Task: estimate the r2SCAN+rVV10 result for K/Ta co-doped perovskite CaTiO3 (2 K_Ca + 2 Ta_Ti per 8 f.u.) (one SQS, stress-free, space group Cc) (remark: not checked against measurements).
Answer: Ca-site ECoN 8, max. Ca displacement from ideal site 0.36 angstrom, average bond length d_av of Ti 1.942 angstrom, minimum Ti bond distance d_min 1.812 angstrom, Ti-site ECoN 5.6 and max. Ti displacement from ideal site 0.17 angstrom